First-principles data

freestanding HfO2 membrane with (111) faces and 5 cation layers, derived from the cubic Fm-3m polymorph, in-plane lattice relaxed, with areas as cut, bare, held to its symmetry by r2SCAN+rVV10 (remark: not checked against measurements; keeps its phase only while its symmetry is held) → lower principal in-plane strain from the bulk's lattice (positive if tensile) -2.36 %, higher principal in-plane strain from the bulk's lattice (positive if tensile) -2.36 %, energy gained by relaxing the in-plane lattice 40.2 meV per cation
slab model of the orthorhombic Pca21 Hf0.5Zr0.5O2 (111) surface (free-standing, 5 cation layers), polar axis c, Hf and Zr in alternate planes, in-plane lattice relaxed, with areas as cut, bare by r2SCAN+rVV10 (remark: not checked against measurements) → lower principal in-plane strain from the bulk's lattice (positive if tensile) -1.23 %, higher principal in-plane strain from the bulk's lattice (positive if tensile) -1.06 %